DFT results

r²SCAN predicts that W substituting for Si at the (011) twin boundary in MnP-type NiSi (3.01 solute atoms per nm²) (remark: the solute changed the boundary's structure) has a minimum W-Ni internuclear distance of 2.51 Å, a minimum W-Si internuclear distance of 2.62 Å, a net Bader charge of the W solute atom of 0.70 e and a grain boundary expansion relative to the clean boundary, measured along the boundary normal of 0.19 Å.